Crystal, Space group, System, Method, Remark, Result, expt.
CrSi, "P213, cubic", "(001) surface, 9.1 Å film", r2SCAN, doubtful: it includes the strain energy of another functional's geometry, surface energy 2.28 J/m², -
rutile MoO2, P42/mnm, "(100) surface, 4.7 Å film", LDA, doubtful: it includes the strain energy of another functional's geometry, surface energy 1.63 J/m², -
AuCuFe2Bi2, P-4m2, "(001) surface, 22.7 Å film", SevenNet-l3i5 (machine-learned potential), -, surface energy 0.48 J/m², -
TiSi2O6, C2, -, GW (G₀W₀@PBE), -, computed band gap 7.22 eV, -
VSn2MoO8, "Imm2, orthorhombic", -, PBEsol, -, density 6.229 g/cm³; mean distance to the nearest neighbour 1.988 Å; lattice constant a 6.556 Å; lattice constant b 6.601 Å; lattice constant c 6.312 Å; mean distance from V to its 6 nearest neighbours 1.976 Å, -
HfZrCN, P4/mmm, -, PBEsol, -, density of states within about 0.4 eV of the Fermi level 0.225 states/eV per atom, -
Fe3Co4, "I4mm, tetragonal", -, EAM (force field), -, shear modulus (Hill average) 66.62 GPa; Young's modulus (Hill average) 178.8 GPa; elastic constant C11 219.4 GPa; elastic constant C12 173.8 GPa; elastic constant C13 173.7 GPa; elastic constant C33 221.5 GPa, -
beta-GaSe, "P63/mmc, hexagonal", "2D sheet, 3 layers", MS2, -, electron affinity 3.84 eV, GaSe (phase not stated): electron affinity = 3.35 eV
Co2NiSi6, "P-3m1, trigonal", "neutral V_Si (next to 4 Co), 36-atom cell, from the pure elements", PET-OMat-S (machine-learned potential), -, formation energy 2.15 eV, -
alpha-quartz SiO2, "P3121, trigonal", "(0001) surface, 7.3 Å film", PBE, -, surface energy 2.21 J/m², "SiO2 (quartz, P3121): mean surface energy = 0.78 J/m² (powder)"
Ag5CuGe2, Pmm2, -, LDA+SOC, -, density of states within about 0.4 eV of the Fermi level 0.265 states/eV per atom, -
AlInGa4P4As2, Cm, "(010) surface, 17.8 Å film", PBE+D3(BJ), -, computed band gap 0.82 eV, -